Computed values

Crystal  System  Method  Remark  Result
Ge(OH)3-OSiH3 + H2PO4⁻ reaction (aqueous, Ge-O cleavage, SiGe oxide cluster model)  with 3 extra explicit water molecules and 1 M etchant, via an associative route other than the lowest route identified  PBE0-D3(BJ)/SMD//B3LYP-D4  this method missed its lab check  Gibbs energy barrier at 25 °C (largest rise from the reactants or any minimum reached first) 37.1 kJ/mol
interstitial Cl in amorphous In-Ga-Zn oxide (In:Ga:Zn = 1:2:1)  at a site where it rests at charge -1 as a chloride ion, with Cl bonded to Zn at 2.30 Å, In at 2.94 Å, Fermi level at the conduction band minimum, against ½Cl2  r²SCAN  a learned potential made the glass; not checked against measurements; one site in one model  formation energy (charge -1) -0.14 eV
hydroxylated m-ZrO2(-111) with 4.5 bridging OH/nm²  reaction C4H9S* + H2 → BuSH + H* at a full inhibitor layer of butanethiol (bound by BuSH + OH* → C4H9S* + H2O; 3.0 per nm²), 1.33 nm² surface unit cell  HSE06-D3(BJ)//r²SCAN+rVV10  r2SCAN+rVV10 missed its lab check on layers' densities and losses; a higher saddle may lie on the way; the reference surface relaxed to a lower form; the surface rearranged as it relaxed  activation barrier (from the adsorbed state) 0.85 eV; transition-state energy (relative to the separated reactants) 0.74 eV
(111) face of silicon in which each topmost atom carries one CH3  O atom (in H2O, which has no bond to the surface; bonded to 2 H) of reacted H2O2 (split into H2O (with no bond to the surface) and O (on Si)), adsorbate coverage of 0.87 per nm²  r²SCAN on r²SCAN+rVV10 geometries  other products may be lower; less sure, as electrons probably drifted into a level that the hole pulls down  Bader charge of O (with the core hole, counting its charge) -0.78 e; adsorbate's gain of Bader electrons with the core hole (which overstates the charge transfer) 0.13
hydroxyl-covered β-Ga2O3(010) slab with 5.8 terminal and 5.8 bridging OH per nm² of surface  surface O atom (bonded to H and Ga, and to Hf of the adsorbate; accepting an H bond from O; 0.7 Å below the adsorbate-free surface's top heavy atom) beside the adsorbed product of the step O-H* + Hf(NMe2)4 → O-Hf(NMe2)3* + HNMe2, adsorbate coverage of 0.73 per nm²  r²SCAN+rVV10  the product may have lower forms  bond length O-H 0.96 Å; bond length O-Ga 2.13 Å; bond length O-Hf (to the adsorbate) 2.24 Å; hydrogen-bond length from H to its acceptor (accepted from O) 1.63 Å
V_OH defect (one H inside an O vacancy) in a-In-Ga-Zn-O with In:Ga:Zn = 5:1:6  mean of the values at the individual sites  r²SCAN  a learned potential made the glass; not checked against measurements  reaction energy per H of filling the vacancy from H2 gas (negative if favourable) (charge 0 when empty and +1 when filled, Fermi level at the conduction band minimum) -0.71 eV; reaction energy per H of filling the vacancy from H2 gas (negative if favourable) (charge +2 when empty and +1 when filled, Fermi level at the conduction band minimum) -0.02 eV
non-crystalline In–Ga–Zn oxide with [In]:[Ga]:[Zn] = 2:1:1  O atom (bonded to 3 Ga; 2.75 Å from the defect) at an O vacancy (charge +2; the missing O was bonded to 1 In, 2 Ga and 1 Zn; nearest metals Ga at 2.1 Å, Ga at 2.2 Å, In at 2.7 Å, Ga at 3.0 Å and Zn at 3.1 Å)  HSE06 on r²SCAN geometries  such values missed their lab check; a learned potential made the glass; includes a lasting rearrangement of the glass  quadrupole coupling C_Q of ¹⁷O 5.44 MHz
amorphous InGaZnO4 (cooled at 270 K/ps)  In atom (neighbours O at 2.13, 2.13, 2.14, 2.16, 2.30 and 2.42 Å; nearest metal Zn at 3.01 Å), defect-free, quenched sample 4  LAK ΔSCF on r²SCAN geometries  not checked against measurements; a learned potential made the glass  core-level In 3d binding-energy shift (relative to its element's mean in the defect-free film) 0.02 eV